Calculated properties

- C<sub>2</sub>H<sub>2</sub>N<sub>2</sub>S (Pnma, no. 62), external pressure of 8 GPa: r²SCAN+D3(BJ) calculated E<sub>g</sub> 2.0 eV
- La<sub>2</sub>NiO<sub>4</sub> (I4/mmm, no. 139): MN15-L highest spin magnetic moment among all atomic sites 1.556 μB [experimental value: La2NiO4 (phase not stated): ordered moment = 1.68 μB (for Ni, neutron diffraction)]
- TiMoReSe<sub>6</sub> (Cm, no. 8): rev-vdW-DF2 mean density of states in a window of roughly ±0.2 eV centred on E<sub>F</sub> 0.272 states/eV per atom
- Sc<sub>2</sub>NiCu<sub>2</sub> (I4/mmm, no. 139): vdW-DF-cx (remark: doubtful: it includes the strain energy of another functional's geometry) enthalpy of formation -0.4 eV/atom
- K<sub>2</sub>MnI<sub>6</sub> (Fm-3m, no. 225): MS1 calculated E<sub>g</sub> 0.2 eV
- C<sub>32</sub>H<sub>34</sub>N<sub>2</sub>O<sub>2</sub>S<sub>2</sub> (P-1, no. 2): r²SCAN+D3(BJ) minimum optical phonon frequency ω<sub>min</sub> at the Γ point (imaginary modes negative) 31.79 1/cm
- Ru3Co2 (I4/mmm): HSEsol net spin moment 1.2 μB per atom
- ordered Ta<sub>0.5</sub>Nb<sub>0.5</sub>W (Pmmm, no. 47): vdW-DF-cx atomic volume 17 Å^3/atom
- TiMnGaC (P-6m2): MACE-MPA-0 (machine-learned potential) Voigt–Reuss–Hill shear modulus 83.40 GPa, E<sub>Hill</sub> 207.7 GPa, elastic stiffness constant C<sub>11</sub> 257.6 GPa, elastic stiffness constant C<sub>12</sub> 77.93 GPa, elastic stiffness constant C<sub>13</sub> 84.43 GPa, elastic stiffness constant C<sub>33</sub> 215.3 GPa
- ZrTa6C7 (C2/m), +2% biaxial strain in the (001) plane: r²SCAN unit cell dimension a 14.14 Å, unit-cell parameter b 3.242 Å, unit-cell parameter c 7.729 Å, volumetric mass density 12.79 g/cm^3, ⟨d<sub>NN</sub>⟩ 2.245 Å, shortest Zr–neighbor distance in the first coordination shell 2.310 Å
- LaCo<sub>2</sub>Ge<sub>2</sub> (I4/mmm, no. 139): GGA-PBEsol (remark: without LO-TO splitting) ω<sub>max</sub>(Γ) 287 1/cm
- GeSSe, 2D sheet: GGA-PBEsol (remark: doubtful) CBM depth below vacuum 6.2 eV